First-principles data

With LDA on r2SCAN+rVV10 geometries, we obtain for an isolated slab with 6 metal-atom layers built from bulk P42/nmc HfO₂ in the (101) orientation (indexed on a 3.6 × 3.6 × 5.2 Å cell, bare, doped with 1 Al for Hf and 1 F for O per 45 Å² cell, dopants in the second cation layer) (remark: not checked against measurements; the doped film is only metastable) a solution energy (taking up corundum and HF and giving off monoclinic HfO2 and H2O) of 0.110 eV per Al and a change in E_vac(dopant side) − E_vac(far side) due to doping of -0.55 eV.